First-principles data

Q: What does DFT-PBEsol give for In3Ti4 in P6/mmm, #191?
A: The density of states N(E) averaged over approximately EF ± 0.2 eV is 0.537 states/eV per atom, the G_VRH is 73.90 GPa, the VRH Young's modulus is 180.6 GPa, the elastic modulus C11 is 206.7 GPa, the elastic modulus C12 is 58.91 GPa and the elastic modulus C13 is 57.93 GPa.

Task: estimate the DFT-PBEsol result for AlAg2BaS4 in I222, #23.
Answer: density of states N(E) averaged over approximately EF ± 0.2 eV 0.350 states/eV per atom, G_VRH 22.34 GPa, VRH Young's modulus 59.19 GPa, Poisson's ratio νH in the Hill approximation 0.325, longitudinal sound velocity vl (polycrystalline) 4.236 km s⁻¹ and vt (polycrystal) 2.157 km s⁻¹

Task: estimate the DFT-PBEsol result for Hg2CuTi-type CoTi2Ge.
Answer: density of states N(E) averaged over approximately EF ± 0.2 eV 0.388 states/eV per atom, average band velocity magnitude at EF 1.459 10⁵ m/s, spin polarization around the Fermi energy 26.64 %, G_VRH 53.74 GPa, VRH Young's modulus 145.0 GPa and elastic modulus C11 220.3 GPa

Task: estimate the DFT-HSE06 result for CuMo in P6_3/mmc, #194.
Answer: density of states N(E) averaged over approximately EF ± 0.2 eV 0.774 states/eV per atom and average band velocity magnitude at EF 3.372 10⁵ m/s

Q: What does DFT-r2SCAN give for SnHg4S4Te in R3m, #160?
A: The density of states N(E) averaged over approximately EF ± 0.2 eV is 0.224 states/eV per atom.

Q: What does r²SCAN+SOC give for In2PdAu in Pm, #6?
A: The density of states N(E) averaged over approximately EF ± 0.2 eV is 0.400 states/eV per atom.

Task: estimate the DFT-PBEsol result for ZrNi2Ge2 in I4/mmm, #139.
Answer: density of states N(E) averaged over approximately EF ± 0.2 eV 0.648 states/eV per atom, G_VRH 62.66 GPa, VRH Young's modulus 166.9 GPa, elastic modulus C11 225.8 GPa, elastic modulus C12 115.3 GPa and elastic modulus C13 140.3 GPa

Task: estimate the DFT-HSE06 result for LaAu4In in F-43m (on the lattice of LaCu4In).
Answer: density of states N(E) averaged over approximately EF ± 0.2 eV 0.192 states/eV per atom

Q: What does r²SCAN+D3(BJ)-ATM give for CuRhTi in C2/c, #15 (ε_biax = +4.5% in the (010) plane, all other strains zero)?
A: The density of states N(E) averaged over approximately EF ± 0.2 eV is 0.504 states/eV per atom, the ΔE vs. the undeformed cell is 69.39 meV atom⁻¹ and the avg. in-plane stress (+ = tension) is 15.95 GPa.

Q: What does DFT-PBEsol give for La2BiO2 in I4/mmm (-0.8% biaxial strain in the (001) plane)?
A: The density of states N(E) averaged over approximately EF ± 0.2 eV is 0.153 states/eV per atom, the ΔE vs. the undeformed cell is 1.237 meV atom⁻¹ and the avg. in-plane stress (+ = tension) is -1.116 GPa.

Task: estimate the DFT-PBEsol result for Cu3SbS4 in P-43m, #215 (uniaxial strain ε = +1.2% along [111]).
Answer: density of states N(E) averaged over approximately EF ± 0.2 eV 0.292 states/eV per atom, ΔE vs. the undeformed cell 0.740 meV atom⁻¹ and uniaxial normal stress (compression negative) 1.041 GPa

Q: What does OFR2 give for Ge3C in P6_3mc, #186?
A: The density of states N(E) averaged over approximately EF ± 0.2 eV is 0.160 states/eV per atom.